DFT results

- thermal ALD of NiSi2 on Si-terminated NiSi2(111) from NiCp2, then SiH2I2, doses: 10 Pa for 2 s then 100 Pa for 10 s, with 5 s purges: a mean-field microkinetic model on rev-vdW-DF2 (worse than guessing on published processes) (remark: this model missed its lab check; growth from the precursor alone may be false; the model has no sink for the precursor's carbon, so any that stays limits growth; some by-products' volatility is assumed; self-limited growth, off the film's composition, with solid C favoured) net Ni growth per cycle at 300 °C 0.48 atoms/nm², net Si growth per cycle at 300 °C 0.48 atoms/nm²
- thermal ALD of Ni2Si on Ni-terminated δ-Ni2Si(100) (axes b < a < c) from Ni(dmap)2, then SiH3Cl, doses: 10 Pa for 2 s then 100 Pa for 10 s, with 5 s purges, dmap: 1-dimethylamino-2-propoxide: a mean-field microkinetic model on rev-vdW-DF2 (worse than guessing on published processes) (remark: this model missed its lab check; growth from the precursor alone may be false; the model has no sink for the precursor's carbon, so any that stays limits growth; some by-products' volatility is assumed; saturation is unsure, as dense layers rebuild the surface; self-limited growth, off the film's composition, with solid SiC favoured) net Ni growth per cycle at 400 °C 1.2 atoms/nm², net Si growth per cycle at 400 °C 2.4 atoms/nm²
- thermal ALD of NiSi on Ni/Si-terminated NiSi(111) from Ni(CH2CHCH2)Cp, then Si2Cl6, then H2, doses: 10 Pa for 2 s then 100 Pa for 10 s then 100 Pa for 10 s, with 5 s purges: a mean-field microkinetic model on optB88-vdW//rev-vdW-DF2 (worse than guessing on published processes) (remark: this model missed its lab check; the model has no sink for the precursor's carbon, so any that stays limits growth; no growth of NiSi, with solid C favoured; that may be false, as this functional puts deposition too far uphill; not yet steady) net Ni growth per cycle at 200 °C 0.0096 atoms/nm², net Si growth per cycle at 200 °C 0.00 atoms/nm², net Ni growth per cycle at 300 °C 0.012 atoms/nm², net Si growth per cycle at 300 °C 0.00 atoms/nm²